Formula	Symmetry	Functional	Net magnetic moment [μB per atom]
ordered Mg0.25Cd0.75Te	I-42m	r2SCAN+rVV10	0.00
Ti5Al2C2N	R-3m	DFT (r2SCAN)	0.00